Simulation summary

Au3Sn (I4/mmm) by mTASK => R(589 nm) 76.60 %, n(589 nm) 2.096, extinction coefficient at 589 nm 5.122, n(193 nm) 1.269, extinction coefficient at 193 nm 1.891
PdIn2F5 (P4/mmm), -1% biaxial strain in the (001) plane by PBEsol (remark: doubtful: the k-mesh, or the interpolation on it, may be too coarse) => R(589 nm) 6.047 %, n(589 nm) 1.649, extinction coefficient at 589 nm 0.057